Crystal & Case & Functional & Remark & BE(N 1s) relative to the Fermi edge with single-line experimental calibration [eV] \\
\hline
Ir(111)-(2×2)-O (θ = 1/4, fcc sites) & N atom (bonded to 3 C, and to Ir of the surface) of intact adsorbed NMe3, θ = 0.98 nm⁻² & PBEsol ΔSCF on r2SCAN+rVV10 geometries & its lab check passed, but had no case like this & 399.94 \\